[HSE06] α-Al2O3, Ta_Al center, charge -1, spin 3/2, about C3 symmetry, nucleus: Ta with 6 O at 2.11 to 2.16 Å, part of the defect and with the most spin (remark: transition-metal guests' couplings missed their lab check; much of the isotropic part may be the PAW potential's error; the PAW potential made test molecules' isotropic parts too large; the orbital term is left out, and may be large; the isotropic part lacks core polarization; in a test radical the isotropic part was over 25% off the all-electron value): Fermi contact term of the ¹⁸¹Ta hyperfine coupling = -443 MHz